Computed values

Formula & Case & Theory & Remark & Energy of the heaped or upright form less the flat-lying form [eV] \\
\hline
a 4-atom Nb cluster on bare TiN(100) & unreacted with the surface & RPBE & the same calculation in r2SCAN+rVV10 missed its lab check; a much lower form may have been missed & 3.48 \\